First-principles data

formula, symmetry, case, functional, remark, density of states within about 0.4 eV of the Fermi energy [states/eV per atom]
monoclinic La2Pt3Zn2, No. 11, -, HSE06, -, 0.431
tetragonal Ti2NbSn, No. 131, "Hf_Nb, 1 in 8", HSEsol, -, 0.956
tetragonal Sc3Pd2Ni, No. 123, -, TM, -, 0.697
tetragonal Ta2NbMo3, No. 123, "Mo_Ta^{0}, 24-atom cell", PBEsol, -, 0.659
orthorhombic FeCo5Al6, No. 65, -, HISS, -, 0.119
ZrCuGe, Pnma, -, r2SCAN, -, 0.406
orthorhombic RuB2, -, -, HSE06, "doubtful: the average over energy may be far from the value at the Fermi level itself, and can even change the other way", 0.137
Sr5As3, P63/mcm, "Ba substituting for Sr (3-fold site), 1 in 20", r2SCAN, -, 0.250
Ru4Rh5, I4/mmm, "neutral O interstitial, 27-atom cell", mBEEF, -, 0.880
tetragonal PdNiGe, No. 129, "Pt_Ni, 1 in 8", vdW-DF, -, 0.234
trigonal Au4AgCu2Sn5, No. 156, "Ag_Sn^{0} (site 5 of 5), 36-atom cell", LDA, -, 0.374
tetragonal Ag3SiTe4, No. 121, "Ga_Si, 1 in 5", PBEsol, -, 0.481